Simulation summary

| formula | case | functional | remark | atoms-in-molecules (AIM) charge of the reacting Ru atom at the transition state [e] | atoms-in-molecules (AIM) charge of the reacting C atom at the transition state [e] | atoms-in-molecules (AIM) charge of the reacting H atom at the transition state [e] |
|---|---|---|---|---|---|---|
| clean Ru(0001) | reaction Hf(NEtMe)4 → C12H31HfN4* + H* (by C-H scission; Hf(NEtMe)4 = tetrakis(ethylmethylamido)hafnium) at a full inhibitor layer of butanal (bound by butanal → C4H7O* + ½ H2; 3.8 per nm²), 1.57 nm² surface unit cell | r2SCAN+rVV10 | an unconfirmed saddle; the inhibitors move aside, over an unknown barrier | 0.12 | -0.19 | -0.02 |